Simulation summary

RhSi(100) on a PaAs(100) substrate by r2SCAN+rVV10 → ideal work of separation (W<sub>sep</sub>) 2.30 J/m2, minimum interfacial distance 2.58 Å, contact potential difference Φ(film) − Φ(substrate) 1.28 eV
Bi(0001) on a Ca<sub>4</sub>P<sub>2</sub>O(101) substrate by r2SCAN+rVV10 → minimum interfacial distance 2.85 Å, interfacial dipole 1.69 eV
ZnSe(100) on a SrMoO<sub>4</sub>(001) substrate by r2SCAN+rVV10 → ideal work of separation (W<sub>sep</sub>) 0.759 J/m2, minimum interfacial distance 2.18 Å, interfacial dipole 1.07 eV
CuInS<sub>2</sub>(101) with an ilmenite-type CaSnO<sub>3</sub>(01-12) overlayer by r2SCAN+rVV10 with HSE06 band edges → band offset VBM(film) − VBM(substrate) -2.61 eV, band offset CBM(film) − CBM(substrate) 1.00 eV
Rb<sub>2</sub>CaH<sub>4</sub>(001) on an InP(110) substrate by r2SCAN+rVV10 → ideal work of separation (W<sub>sep</sub>) 0.350 J/m2, minimum interfacial distance 1.79 Å, interfacial dipole -1.61 eV
I4/mmm Bi2O2Se(101) on R-3m TlBiS2(01-12) by r2SCAN+rVV10 → ideal work of separation (W<sub>sep</sub>) 0.399 J/m2, minimum interfacial distance 2.48 Å, interfacial dipole -1.21 eV
ScTaO<sub>4</sub>(110) with a TiCoSb(110) overlayer, lattice match 2 by r2SCAN+rVV10 with HSE06 band edges → band offset VBM(film) − VBM(substrate) 3.87 eV, band offset CBM(film) − CBM(substrate) -0.527 eV
Pbcn Mo2C(101) on R-3m GaGeTe(0001) by r2SCAN+rVV10 → minimum interfacial distance 2.70 Å, interfacial dipole -0.427 eV
NiGe/In<sub>2</sub>AsP(001) interface by r²SCAN → interfacial energy 1.00 J/m2
Ca<sub>2</sub>Ga<sub>2</sub>Se<sub>2</sub>S<sub>3</sub> (P-3m1, trigonal) by r²SCAN → average volume per atom 24.1 Å^3/atom
Pca21 ZrO2(210) on Pmc21 ScAlN2(100) [wurtzite (11-20)], fit 3 by r2SCAN+rVV10 → ideal work of separation (W<sub>sep</sub>) 2.01 J/m2, minimum interfacial distance 1.81 Å, interfacial dipole -0.741 eV
CoSi<sub>2</sub>/InGaP<sub>2</sub>(001) interface by r2SCAN with HSE06 band edges (remark: this method failed a lab check: a barrier's change between two contacts on one III–V crystal; this method failed a lab check: a barrier's change between two nitrides or other such compounds on Si or Ge) → n-type barrier height 0.949 eV, p-type barrier height 0.784 eV